Task: estimate the r2SCAN meta-GGA result for a P substitutional on Hf (PHf) in monoclinic HfO2 (P21/c) (net spin 0 μB at charge +1 and 1 μB at charge 0, in a metastable form at charge 0) (remark: one charge is never the lowest (negative U); the host also self-traps holes; such values missed their lab check).
Answer: emission width at 0 K (hole capture at charge 0) 0.52 eV